{"formula": "V5MoAl2", "sg": "#115", "xc": "r2SCAN", "colour CIELAB (L*)": 82, "colour CIELAB (a*)": 1, "colour CIELAB (b*)": 2, "colour CIELAB (C*)": 3}